First-principles data

CoNi2Al3 [P4/mmm] by r²SCAN -> Bader volume averaged over Co sites 18.3 Å3, Bader volume averaged over Ni sites 17.6 Å3, Bader volume averaged over Al sites 5.5 Å3
Mg$_{11}$Ir$_{4}$In$_{9}$ [Cmmm] by r²SCAN -> Bader volume averaged over Mg sites 6.6 Å3, Bader volume averaged over Ir sites 30.9 Å3, Bader volume averaged over In sites 31.2 Å3
Ca$_{2}$Zn$_{2}$Al$_{3}$ [C2/m] by r²SCAN -> Bader volume averaged over Ca sites 14.7 Å3, Bader volume averaged over Zn sites 25.5 Å3, Bader volume averaged over Al sites 21.3 Å3
Fr$_{2}$LuAgF$_{6}$ [Fm-3m] by r²SCAN -> Bader volume averaged over Fr sites 36.6 Å3, Bader volume averaged over Ag sites 19.5 Å3, Bader volume averaged over Lu sites 11.6 Å3, Bader volume averaged over F sites 15.4 Å3
Ta$_{2}$Nb [I4/mmm] by r²SCAN -> Bader volume averaged over Ta sites 18.5 Å3, Bader volume averaged over Nb sites 17.1 Å3
Sr$_{3}$BiO$_{3}$Cl$_{3}$ [Pnma] by r²SCAN -> Bader volume averaged over Sr sites 18.1 Å3, Bader volume averaged over Bi sites 27.8 Å3, Bader volume averaged over O sites 16.6 Å3, Bader volume averaged over Cl sites 30.8 Å3
Mg3Pd3Au2 [Pmmm] by r²SCAN -> Bader volume averaged over Mg sites 5.7 Å3, Bader volume averaged over Pd sites 20.7 Å3, Bader volume averaged over Au sites 25.1 Å3
K$_{3}$La$_{2}$YO$_{6}$ [C2/m] by r²SCAN -> Bader volume averaged over K sites 19.6 Å3, Bader volume averaged over La sites 19.2 Å3, Bader volume averaged over Y sites 13.0 Å3, Bader volume averaged over O sites 17.0 Å3
Ru$_{6}$Ga$_{5}$Al [Cmmm] by r²SCAN -> Bader volume averaged over Ru sites 17.0 Å3, Bader volume averaged over Ga sites 10.8 Å3, Bader volume averaged over Al sites 5.0 Å3
CoMnCrO4 [Imma] by r2SCAN+U -> Bader volume averaged over Co sites 7.5 Å3, Bader volume averaged over Mn sites 11.5 Å3, Bader volume averaged over Cr sites 7.7 Å3, Bader volume averaged over O sites 11.4 Å3
SrNi$_{2}$Sn$_{2}$ [P4/nmm] by r²SCAN -> Bader volume averaged over Sr sites 18.6 Å3, Bader volume averaged over Ni sites 17.8 Å3, Bader volume averaged over Sn sites 24.7 Å3
Cs$_{2}$CuMnBr$_{6}$ [P4/nmm] by r2SCAN+U+rVV10 -> Bader volume averaged over Cs sites 35.8 Å3, Bader volume averaged over Cu sites 12.4 Å3, Bader volume averaged over Mn sites 12.1 Å3, Bader volume averaged over Br sites 33.9 Å3
Sr$_{4}$Zn$_{2}$AlSi$_{5}$ [P-6m2] by r²SCAN -> Bader volume averaged over Sr sites 19.9 Å3, Bader volume averaged over Zn sites 21.1 Å3, Bader volume averaged over Al sites 14.5 Å3, Bader volume averaged over Si sites 30.2 Å3
Sr$_{2}$AlSi [P2$_{1}$/m] by r²SCAN -> Bader volume averaged over Sr sites 22.7 Å3, Bader volume averaged over Al sites 33.0 Å3, Bader volume averaged over Si sites 43.9 Å3
C14H12CoN4O2 [C2/c] by r2SCAN+rVV10 -> Bader volume averaged over Co sites 11.9 Å3, Bader volume averaged over C sites 9.5 Å3, Bader volume averaged over O sites 19.4 Å3, Bader volume averaged over N sites 16.3 Å3, Bader volume averaged over H sites 6.2 Å3
Ba$_{2}$Cu$_{2}$SbO$_{6}$ [C2/m] by r2SCAN+U -> Bader volume averaged over Ba sites 23.0 Å3, Bader volume averaged over Cu sites 12.3 Å3, Bader volume averaged over Sb sites 9.1 Å3, Bader volume averaged over O sites 13.7 Å3